{"compound": "non-crystalline HfO₂ with 6.7 surface OH groups per square nanometer", "system": "reaction [C3H7O]* + Hf(NMe2)4 → NMe2* + [C3H7O]Hf(NMe2)3 (Hf(NMe2)4 = tetrakis(dimethylamido)hafnium) at a full inhibitor layer of isopropanol (bound by iPrOH + OH* → C3H7O* + H2O; 5.0 per nm²), less one molecule per cell,, 10 Pa gas pressure, 1.19 nm² cell", "method": "transition-state theory on r2SCAN+rVV10", "remark": "not checked against measurements; an unconfirmed saddle; one patch of a glass that a learned potential made; with estimated vibrations", "log10 A (s⁻¹), reaction from the adsorbed state, 250 °C": 7.5, "lg(k/s⁻¹) for the reaction starting from the adsorbed state, 250 °C": -20.6}